| Formula | Space group | Case | Functional | Remark | Isotropic component of the ¹⁷⁷Hf hyperfine tensor [MHz] | Axial hyperfine constant b of hafnium-177 with A∥ = a + 2b [MHz] |
|---|---|---|---|---|---|---|
| o-HfO2 | Pca2_1, No. 29 | H_i defect, charge 0, spin 1/2, about C1 symmetry, nucleus: Hf with 7 O at 2.08 to 2.25 Å and 1 H at 2.54 Å, 2.54 Å from the atom with the most spin | DD-PBE0 on HSE06 geometries | hardly checked against measurements for such a metal; this charge is never the stable one; the electron may be partly the host's own; the orbital term is left out, and may be large; the isotropic part lacks core polarization | 12.2 | 9.70 |